Calculated properties

SiMe3(OH) adsorbed on α-cristobalite SiO2(101) with 4.9 single silanols per nm², adsorbed as the whole molecule, 0.61 per square nanometre by HSE06-D3//r²SCAN+rVV10 (remark: the same calculation in r2SCAN+rVV10 missed its lab check) → binding energy to the surface (negative if bound) -0.99 eV
SiCl4 on AlN(10-10) capped by one F per surface Al and one H per surface N, adsorbed as the whole molecule, 1.08 per square nanometre by ωB97M-V//r²SCAN+rVV10 (remark: not checked against measurements) → binding energy to the surface (negative if bound) -0.50 eV
Mo(CO)6 adsorbed on bare Si(100), with buckled dimers (p(2×2)), coverage 0.85 per nm², intact by ωB97M-V//r²SCAN+rVV10 (remark: the same calculation in r2SCAN+rVV10 missed its lab check; at best metastable, as a reacted form is lower in r2SCAN+rVV10) → binding energy to the surface (negative if bound) -0.73 eV
C2H2 adsorbed on bare α-Al2O3(0001), coverage 0.73 per nm², intact by RPBE-D3//r²SCAN+rVV10 → binding energy to the surface (negative if bound) -0.90 eV